DFT results

r²SCAN run on MgGe2 (space group R-3m) finished: elastic-constant Debye temperature T_D = 322.6 K
r²SCAN run on CsCl-type UBi finished: elastic-constant Debye temperature T_D = 142.0 K
MACE-MPA-0 (machine-learned potential) run on In5GaSb3As3 (space group Cm) finished: elastic-constant Debye temperature T_D = 199.4 K
r²SCAN run on ZnTiO3 (space group Pnma) finished: elastic-constant Debye temperature T_D = 678.6 K